r2SCAN+rVV10 run on hexagonal Al3CoGaRuSc3 (space group P-6) (remark: doubtful: it includes the strain energy of another functional's geometry) finished: energy of mixing from Sc3RuCoGa4 and Sc3RuCoAl4 in the P-6 structure = -39.77 meV/atom